DFT results

MVS predicts that Al4P4SZn (space group R3m, no. 160) has a reciprocal of the direction-averaged inverse hole effective mass of 0.508 mₑ.
r²SCAN gives Lu8O8H7F (space group R3m) a reciprocal of the direction-averaged inverse hole effective mass of 1.186 mₑ.
LDA gives magnesium oxide (MgO) (space group Fm-3m, no. 225) a reciprocal of the direction-averaged inverse hole effective mass of 0.860 mₑ.
WC predicts that Li2Se2Sr (space group P-3m1, no. 164) has a reciprocal of the direction-averaged inverse hole effective mass of 0.503 mₑ, a G_VRH of 26.95 GPa, a polycrystalline Young's modulus (Hill) of 65.77 GPa, a C11 of 71.75 GPa and a C12 of 19.05 GPa.
r²SCAN predicts that orthorhombic beryllium silicon nitride (space group Pna21, no. 33) (-1.5% equibiaxial strain in (010)) has a reciprocal of the direction-averaged inverse hole effective mass of 0.763 mₑ, an elastic strain energy of 7.089 meV/atom and a mean in-plane stress (negative in compression) of -8.786 GPa.
LDA predicts that F6SnSr (space group R-3m, no. 166) has a reciprocal of the direction-averaged inverse hole effective mass of 2.675 mₑ.
HLE17 gives HZO (HfZrO4) (space group P4/nmm, no. 129) (remark: doubtful) a reciprocal of the direction-averaged inverse hole effective mass of 0.767 mₑ.
r2SCAN+D3(BJ) gives C9H11ClN2O (space group P-1, no. 2) (2 GPa) (remark: doubtful) a reciprocal of the direction-averaged inverse hole effective mass of 1.607 mₑ.
rSCAN gives Pb2SnTiO6 (space group P4/mmm) a reciprocal of the direction-averaged inverse hole effective mass of 0.508 mₑ.
r2SCAN+D3(BJ) gives C4H4GaI3N2 (space group P-1, no. 2) (+1.6% biaxial strain parallel to (001), zero out-of-plane strain) (remark: doubtful) a reciprocal of the direction-averaged inverse hole effective mass of 2.317 mₑ.
r2SCAN+D3(BJ) predicts that Ga2In4Se3Te3 (space group P3m1, no. 156) has a reciprocal of the direction-averaged inverse hole effective mass of 0.189 mₑ.
TASK predicts that GeOSe (space group P31, no. 144) has a reciprocal of the direction-averaged inverse hole effective mass of 1.107 mₑ.
r²SCAN gives InAl2As2Sb (space group Cm) a reciprocal of the direction-averaged inverse hole effective mass of 0.188 mₑ, a G_VRH of 35.05 GPa, a polycrystalline Young's modulus (Hill) of 88.59 GPa, a ν (Hill average) of 0.264 and a Vickers hardness predicted by an empirical model of 5.293 GPa.
r²SCAN predicts that Mg2TiO4 (space group Imma) (-2.4% biaxial strain in the (010) plane, other dimensions held) (remark: doubtful) has a reciprocal of the direction-averaged inverse hole effective mass of 2.054 mₑ.
MGGAC predicts that Cd3Mg3S4Se2 (space group C2/m, no. 12) (remark: doubtful) has a reciprocal of the direction-averaged inverse hole effective mass of 0.708 mₑ.
GGA-PBEsol predicts that O5SeSn (space group C2/c, no. 15) (6 GPa) has a reciprocal of the direction-averaged inverse hole effective mass of 2.522 mₑ and a median optical transition energy of 8.274 eV.
GGA-PBEsol predicts that Cd4SSe2Te (space group P-4m2, no. 115) (under uniaxial strain of +1% in the [001] direction, other dimensions fixed) has a reciprocal of the direction-averaged inverse hole effective mass of 0.135 mₑ, an elastic strain energy of 0.326 meV/atom and a stress along the uniaxial loading direction (positive for tension) of 0.606 GPa.
vdW-DF-C09 predicts that Al4Se3Te3 (space group Cm, no. 8) has a reciprocal of the direction-averaged inverse hole effective mass of 0.502 mₑ.
r²SCAN gives Br5Ca4Sb (space group C2/m, no. 12) (uniaxial strain ε = +3% along [010]) a reciprocal of the direction-averaged inverse hole effective mass of 0.648 mₑ, an elastic strain energy of 3.777 meV/atom and a stress along the uniaxial loading direction (positive for tension) of 1.196 GPa.
LDA gives BTe (space group Fmm2, no. 42) (remark: doubtful) a reciprocal of the direction-averaged inverse hole effective mass of 0.286 mₑ.
LDA predicts that HfSe4Te (space group P2/m, no. 10) (remark: doubtful) has a reciprocal of the direction-averaged inverse hole effective mass of 0.250 mₑ.
WC gives In3LiP2Te2 (space group P-4m2, no. 115) a reciprocal of the direction-averaged inverse hole effective mass of 0.236 mₑ.
rVV10 gives C6H6N2OTe2 (space group P21, no. 4) (remark: doubtful) a reciprocal of the direction-averaged inverse hole effective mass of 1.986 mₑ.
r²SCAN predicts that Mg2Zn2S3Te (space group R3m) has a reciprocal of the direction-averaged inverse hole effective mass of 0.430 mₑ.